## Rh6Zn5Ga (#65)
r2SCAN results
energy of formation: -0.53 eV/atom

## HfNb2Ge (#63)
r2SCAN results
energy of formation: -0.49 eV/atom

## Sr2CeTaO6 (#14)
r²SCAN+U results
energy of formation: -3.48 eV/atom

## Y3Zn2Al3 (Cmcm)
r2SCAN results
energy of formation: -0.50 eV/atom

## Y2Pd4GaSi3 (#115)
r2SCAN results
energy of formation: -0.92 eV/atom

## CaTi2SnO6 (#38)
r2SCAN results
energy of formation: -2.97 eV/atom

## Hf6Al6N (#227)
r2SCAN results
energy of formation: -0.70 eV/atom

## Sr2Pt4AuSn3 (P-4m2)
r2SCAN results
energy of formation: -0.77 eV/atom

## Li3PtO4 (#13)
r2SCAN results
energy of formation: -1.50 eV/atom

## LuRuH4 (#40)
r2SCAN results
energy of formation: -0.51 eV/atom

## KTl3(SeO3)2 (#164)
r2SCAN results
energy of formation: -1.07 eV/atom

## Cu8As (I4/mmm)
r2SCAN results
energy of formation: 0.03 eV/atom